Simulation summary

formula; system; method; remark; result
clean NiAl(110) slab; Al atom (bonded to 3 Cl, and to Ni of the surface) of intact adsorbed AlCl3, 1.08 nm⁻² coverage; PBEsol ΔSCF on r2SCAN+rVV10 geometries; "its lab check passed, but had no case like this; its calibration, in a metal, may not carry over"; Al 2p3/2 core-level binding energy relative to EF (calibrated against one experimental peak) 73.82 eV
amorphous Al2O3 with a surface OH density of 7.2 nm⁻²; "surface Al atom (bonded to 5 O, and to O of the adsorbate; 2.0 Å below the adsorbate-free surface's top heavy atom) beside intact adsorbed RuCpEt(CO)2, 0.90 nm⁻² coverage"; r2SCAN ΔSCF on r2SCAN+rVV10 geometries; "its lab check passed, but had no case like this; one small patch, and a learned potential made the glass; the surface is metastable, as it has a lower form; its calibration, in a metal, may not carry over"; EB(Al 2p3/2) (adsorbate-free surface E_vac = 0, calibrated to one experimental line) 80.03 eV
clean AlN(10-10) slab; "surface Al atom (bonded to 3 N, and to N of the adsorbate; level with the adsorbate-free surface's top heavy atom; one of 2 alike) beside reacted SiH(NMe2)3 (split into C4H13N2Si (on Al and N) and C2H6N (on Al)), 1.08 nm⁻² coverage"; HSE06 ΔSCF on r2SCAN+rVV10 geometries; "its lab check passed, but had no case like this; its calibration, in a metal, may not carry over; other products may be lower"; EB(Al 2p3/2) (adsorbate-free surface E_vac = 0, calibrated to one experimental line) 77.54 eV
clean (111) surface of aluminum; "surface Al atom (bonded to 6 Al, and to C of the adsorbate; 0.6 Å above the adsorbate-free surface's top heavy atom) beside reacted ZnEt2 (split into C2H5Zn (on Al) and C2H5 (on Al)), 0.91 nm⁻² coverage"; r2SCAN ΔSCF on r2SCAN+rVV10 geometries; "its lab check passed, but had no case like this; other products may be lower"; "Al 2p3/2 core-level binding energy relative to EF (calibrated against one experimental peak) 72.51 eV; Al 2p3/2 chemical shift referenced to the substrate's own Al 2p3/2 line -0.14 eV; initial-state contribution to the substrate-referenced aluminum 2p3/2 binding-energy shift -0.21 eV; final-state contribution to the Al 2p3/2 core-level shift relative to the substrate peak 0.07 eV"
clean RuAl(110) slab; "surface Al atom (bonded to 6 Ru and 2 Al, and to O of the adsorbate; 0.1 Å above the adsorbate-free surface's top heavy atom) beside intact adsorbed hexafluoroacetylacetone (enol), 1.00 nm⁻² coverage"; RPBE ΔSCF on r2SCAN+rVV10 geometries; "its lab check passed, but had no case like this; its calibration, in a metal, may not carry over"; Al 2p3/2 core-level binding energy relative to EF (calibrated against one experimental peak) 72.42 eV
clean (0001) surface of ruthenium; Al atom (bonded to 3 Cl, and to 3 Ru of the surface) of intact adsorbed AlCl3, 0.99 nm⁻² coverage; r2SCAN ΔSCF on r2SCAN+rVV10 geometries; "its lab check passed, but had no case like this; its calibration, in a metal, may not carry over; at best metastable, as a reacted form is lower"; Al 2p3/2 core-level binding energy relative to EF (calibrated against one experimental peak) 73.56 eV
α-cristobalite SiO2(101) with 4.9 Q³ silanols/nm²; Al atom (bonded to 4 C) of intact adsorbed Al2Me6, 0.61 nm⁻² coverage; r2SCAN ΔSCF on r2SCAN+rVV10 geometries; "its lab check passed, but had no case like this; partly dissociated, with a bond stretched by over 18%; its calibration, in a metal, may not carry over"; EB(Al 2p3/2) (adsorbate-free surface E_vac = 0, calibrated to one experimental line) 78.11 eV
O/TiN(111) (1 ML in bulk-continuation N sites, 1/3 of the O present as OH); Al atom (bonded to 3 C, and to O of the surface) of intact adsorbed AlEt3, 1.08 nm⁻² coverage; r2SCAN ΔSCF on r2SCAN+rVV10 geometries; "its lab check passed, but had no case like this; an idealized termination; its calibration, in a metal, may not carry over"; Al 2p3/2 core-level binding energy relative to EF (calibrated against one experimental peak) 72.62 eV
β-Si3N4(0001) with 6.0 NH2 and 6.0 NH per nm²; "Al atom (in C2H11AlHfN3; bonded to 2 N and 2 C) of the adsorbed product of the step Hf-N-H* + AlMe3 → Hf-N-AlMe2* + CH4 (earlier: HfCl4 binds at N-H and loses Cl as HCl, then NH3 replaces the grafted group's Cl with NH2, releasing HCl (three times)), coverage 0.67 per nm²"; PBEsol ΔSCF on r2SCAN+rVV10 geometries; "its lab check passed, but had no case like this; its calibration, in a metal, may not carry over; the product may have lower forms"; EB(Al 2p3/2) (adsorbate-free surface E_vac = 0, calibrated to one experimental line) 75.79 eV
bare C54-TiSi2(001); Al atom (bonded to 2 C and Cl, and to Si and Ti of the surface) of intact adsorbed AlMe2Cl, coverage 0.64 per nm²; PBEsol ΔSCF on r2SCAN+rVV10 geometries; "its lab check passed, but had no case like this; the thin slab distorts; the surface is metastable, as it has a lower form; its calibration, in a metal, may not carry over; at best metastable, as a reacted form is lower"; Al 2p3/2 core-level binding energy relative to EF (calibrated against one experimental peak) 73.31 eV